Simulation summary

formula	space group	functional	remark	result
monoclinic Cu3La2O6Y	#12	DFT-PBEsol	-	lattice constant a 15.58 Å; lattice constant b 3.711 Å; lattice constant c 7.055 Å; density 5.383 g/cm³; mean distance to the nearest neighbour 1.936 Å; β of the conventional cell 98.86 °
Mn2Zn2N	P4/mmm	MGGAC	doubtful	net moment 1.39 μB per atom